With DFT-PBE, we obtain for the (112̄0) surface of Zr₂CSn MAX phase (6.8 Å thick) an average DOS within approximately ±0.2 eV of the Fermi level of 0.704 states/eV per atom.
With DFT-r2SCAN, we obtain for a neutral In vacancy in InGa2P3 [P63mc] (36-atom cell, from the pure elements) an E_f of 3.90 eV.
Calculations on Mn2VPO7 [Cm] with HSE03 yield a largest atomic spin magnetic moment of 4.535 μB.
Calculations on an antimony substitutional on selenium (Sb_Se) (next to 2 Sn and 1 Ta) in TaSnS₂Se₂ [Pm, no. 6] (on 1 of 8 sublattice sites) with r2SCAN+rVV10 yield an average DOS within approximately ±0.4 eV of the Fermi level of 0.250 states/eV per atom.